{"formula": "loss of one I atom from adsorbed TiNI3 to the N/Ti-terminated TiN(100) surface, leaving TiNI2* and I*", "xc": "RPBE//rev-vdW-DF2", "remark": "this method puts whole depositions too far uphill", "surface reaction energy ΔE, each adsorbate in its own cell [eV]": -0.19}
{"formula": "CH3 transfer from adsorbed Si(CH3)(OC(CH3)(CHC(CH3)(O))) to the Ir(111) surface leaving adsorbed SiOC(CH3)(CHC(CH3)(O))", "xc": "optB88-vdW//rev-vdW-DF2", "remark": "not checked against measurements", "surface reaction energy ΔE, each adsorbate in its own cell [eV]": 0.72}
{"formula": "surface reaction Si(CH3)2(OC(CF3)(CHC(CF3)(O)))(ads) → Si(CH3)(OC(CF3)(CHC(CF3)(O)))(ads) + CH3(ads) on Ru(0001)", "xc": "optB88-vdW//rev-vdW-DF2", "remark": "not checked against measurements", "surface reaction energy ΔE, each adsorbate in its own cell [eV]": -0.30}
{"formula": "Si(100)-(2×1), with one H on each dimer atom", "case": "etch step (*Si)2(*SiH)GeH + H(g) → (*Si)(*SiH)GeH2 + *Si• (H• breaking the Ge-Si back bond, from the Ge side; Ge in place of the reacting Si atom), 1.18 nm² cell", "xc": "rev-vdW-DF2//r2SCAN+rVV10", "remark": "not checked against measurements", "reaction energy relative to the separated reactants [eV]": -0.93}
{"formula": "the reaction CH2CHCH* → CHCHCH* + H* on Si-terminated CoSi2(111)", "xc": "r2SCAN+rVV10//rev-vdW-DF2", "remark": "not checked against measurements", "surface reaction energy ΔE, each adsorbate in its own cell [eV]": 0.05}
{"formula": "the reaction H2* + O* → OH* + H* on Si-terminated tetragonal MoSi2(112)", "xc": "RPBE//rev-vdW-DF2", "remark": "not checked against measurements", "surface reaction energy ΔE, each adsorbate in its own cell [eV]": -1.12}
{"formula": "the reaction AlH(CH3)* → AlH* + CH3* on Al/Ir-terminated IrAl(110)", "xc": "optB88-vdW//rev-vdW-DF2", "remark": "this method puts whole depositions too far uphill; a bond is so stretched that an adsorbate may be little more than its pieces", "surface reaction energy ΔE, each adsorbate in its own cell [eV]": 0.81}
{"formula": "CH3CCHC(CH)O* + O* → CH3CCHC(C)O* + OH* on Mo(321)", "xc": "r2SCAN+rVV10//rev-vdW-DF2", "remark": "not checked against measurements", "surface reaction energy ΔE, each adsorbate in its own cell [eV]": 0.13}
{"formula": "CH2CH* + O* → CH2C* + OH* on Rh(111)", "xc": "RPBE//rev-vdW-DF2", "remark": "not checked against measurements", "surface reaction energy ΔE, each adsorbate in its own cell [eV]": -0.15}
{"formula": "amorphous Si3N4 with surface densities of 4.3 NH2 and 4.3 NH per nm²", "case": "reaction [C6H5S]* + MoCl5 → Cl* + [C6H5S]MoCl4 at a full inhibitor layer of benzenethiol (bound by PhSH + NH2* → C6H5S* + NH3; 3.4 per nm²), A = 1.16 nm² per cell", "xc": "rev-vdW-DF2//r2SCAN+rVV10", "remark": "not checked against measurements; its edge-sharing tetrahedra may be unusually reactive; one patch of a glass that a learned potential made; the slab has a lower form", "ΔE_rxn (separated reactants → adsorbed products) [eV]": -1.07, "reaction energy to the fully separated products, referenced to the separated reactants [eV]": -0.27}
{"formula": "formation of MoF3* and F* from MoF4* on the Mo/N-terminated β-Mo2N(001) slab", "xc": "optB88-vdW//rev-vdW-DF2", "remark": "this method puts whole depositions too far uphill", "surface reaction energy ΔE, each adsorbate in its own cell [eV]": 0.32}
{"formula": "reaction Co(tmeda)Cl2* + SiCl3* → Co(tmeda)Cl* + SiCl4* on Co/Si-terminated CoSi(100)", "case": "tmeda: tetramethylethylenediamine", "xc": "rev-vdW-DF2", "remark": "this method puts whole depositions too far uphill", "surface reaction energy ΔE, each adsorbate in its own cell [eV]": 1.46}
{"formula": "bare Cu(111)", "case": "reaction C4H9S* → C4H9* + S* at a full inhibitor layer of butanethiol (bound by BuSH → C4H9S* + ½ H2; 6.1 per nm²), 1.48 nm² cell", "xc": "optB88-vdW//r2SCAN+rVV10", "remark": "r2SCAN+rVV10 missed its lab check on layers' densities and losses; the products may lie far above their lowest places", "ΔE_rxn to the adsorbed products [eV]": 1.25}
{"formula": "reaction step Ta(NH2)F3(ad) → Ta(HF)(NH)F2(ad) over ε-TaN(10-11) with nitrogen termination", "xc": "RPBE//rev-vdW-DF2", "remark": "this method puts whole depositions too far uphill", "surface reaction energy ΔE, each adsorbate in its own cell [eV]": 1.31}
{"formula": "transfer of one C2H5 group from adsorbed Al(Me-amd)(C2H5)2 to the Al/Rh-terminated RhAl(110) surface to leave adsorbed Al(Me-amd)(C2H5)", "case": "Me-amd: N,N'-dimethylacetamidinate", "xc": "optB88-vdW//rev-vdW-DF2", "remark": "this method puts whole depositions too far uphill", "surface reaction energy ΔE, each adsorbate in its own cell [eV]": -0.31}
{"formula": "reaction Ni(Cp)* → Ni* + (Cp)* on Al/Ni-terminated NiAl(110) precovered with 2.4 Ni(Cp) per nm²", "case": "in-plane cell area 1.64 nm²", "xc": "rev-vdW-DF2", "remark": "this method puts whole depositions too far uphill", "surface reaction energy ΔE, each adsorbate in its own cell [eV]": 0.74}
{"formula": "bare W(110) surface", "case": "reaction C4H7O* + H2 → butanal + H* at a full inhibitor layer of butanal (bound by butanal → C4H7O* + ½ H2; 4.0 per nm²), A = 1.48 nm² per cell", "xc": "optB88-vdW//r2SCAN+rVV10", "remark": "r2SCAN+rVV10 missed its lab check on layers' densities and losses", "ΔE_rxn (separated reactants → adsorbed products) [eV]": -0.76, "reaction energy to the fully separated products, referenced to the separated reactants [eV]": 1.43, "overall energy change from isolated reactants to isolated products (with annealing of the surface) [eV]": 1.20, "by-product desorption energy [eV]": 2.19}
{"formula": "amorphous HfO2 surface bearing 6.7 OH groups per nm²", "case": "reaction BuNH2 → C4H10N* + H* (by N-H scission; BuNH2 = butylamine), A = 1.19 nm² per cell", "xc": "ωB97M-V//r2SCAN+rVV10", "remark": "not checked against measurements; one patch of a glass that a learned potential made", "ΔE_rxn (separated reactants → adsorbed products) [eV]": -0.42}
{"formula": "the reaction cyclo[CH(SiH)CHCHCHCH]* → cyclo[CH(Si)CHCHCHCH]* + H* on Si-terminated C54-TiSi2(111)", "xc": "RPBE//rev-vdW-DF2", "remark": "not checked against measurements", "surface reaction energy ΔE, each adsorbate in its own cell [eV]": 0.31}
{"formula": "Si0.5Ge0.5(100)-(2×1), with one Cl on each dimer atom", "case": "etch step (*Ge)GeCl3 + *Ge-Cl → *Ge + *Ge + GeCl4(g) (GeCl4 leaving, with a neighbour's Cl; once the site has reacted with 2 Cl2), at a site where one Ge atom starts bonded to Cl at 2.24, Si at 2.38, Si at 2.38, Si at 2.43 Å, 1.22 nm² cell", "xc": "RPBE//r2SCAN+rVV10", "remark": "r2SCAN+rVV10 missed its lab check on desorption; includes the strain of a crowded layer; one random arrangement of the alloy", "reaction energy to the separated products [eV]": -2.66, "E_des of the gaseous product [eV]": -0.16}
{"formula": "RuAl(110) with 1.0 Cl per nm² on its terrace", "case": "etch step *AlCl + *Cl → AlCl2(g) (the Al is an adatom, and takes Cl from the terrace), 1.00 nm² cell", "xc": "rev-vdW-DF2//r2SCAN+rVV10", "remark": "not checked against measurements; its electronic state is in doubt; r2SCAN+rVV10's magnetism here may be an artefact", "ΔE_rxn (to adsorbed products) [eV]": 0.27}
{"formula": "the reaction CH3C(C)CH* → CH3CC* + CH* on Al-terminated Al3Ti(110)", "xc": "optB88-vdW//rev-vdW-DF2", "remark": "not checked against measurements", "surface reaction energy ΔE, each adsorbate in its own cell [eV]": 0.65}
{"formula": "amorphous sp²-bonded BN", "case": "reaction B-N + NH3 → B-NH2 + H-N of one molecule with one B-N bond, at one 1.47 Å bond picked as typical, with the attacked B bonded to 3 N, and the leaving N to 3 B at angles of 110° and 122° to the bond", "xc": "PBE0-D3(BJ) on r2SCAN+rVV10 geometries", "remark": "the same calculation in r2SCAN+rVV10 missed its lab check on reaction energies; the glass is a bond-switching model; other bonds change too; the attacked bond doesn't fully break", "overall reaction energy from the free gas molecule and guest-free glass to the product (negative if downhill) [eV]": 0.53}
{"formula": "the reaction CCO* → C2* + O* on Pt(111)", "xc": "r2SCAN+rVV10//rev-vdW-DF2", "remark": "not checked against measurements", "surface reaction energy ΔE, each adsorbate in its own cell [eV]": 2.06}